DFT results

Task: estimate the vdW-DF-C09 result for In4CoFe3Ti8 (space group P1, no. 1) (remark: doubtful: it includes the strain energy of another functional's geometry).
Answer: mixing enthalpy with respect to C2/m Ti2CoIn and C2/m Ti2FeIn 1.763 meV atom⁻¹